Calculated properties

GGA-PBEsol run on VIrGa(101̄0) surface (No. 189), 18.6 Å film finished: near-Fermi-level density of states (DOS, window half-width ≈ 0.2 eV) = 0.742 states/eV per atom